Computed values

With r²SCAN+D3(BJ), we obtain for TaMoS2Te2 in P-6m2 a calculated energy gap of 0.00 eV.